CsH$_2$SbO$_4$ in P2$_1$ (-0.75% biaxial strain in the (001) plane) was studied in revPBE, where its energy relative to the unstrained structure equals 0.209 meV atom⁻¹ and its mean biaxial stress (tension positive) equals -0.233 GPa.
Within PBEsol, RbAlPBr in Cc (+1.5% biaxial strain in the (100) plane, other dimensions held) is found to have an energy relative to the unstrained structure of 1.426 meV atom⁻¹ and a mean biaxial stress (tension positive) of 0.541 GPa.
Within rev-vdW-DF2, h-BN (+3% biaxial strain in the (0001) plane, other dimensions held) is found to have an energy relative to the unstrained structure of 49.88 meV atom⁻¹ and a mean biaxial stress (tension positive) of 27.80 GPa.
Within PET-OMat-S (machine-learned potential), Nb2CuAl in Pmmm (+1% biaxial strain in the (001) plane) is found to have an energy relative to the unstrained structure of 2.323 meV atom⁻¹ and a mean biaxial stress (tension positive) of 2.137 GPa.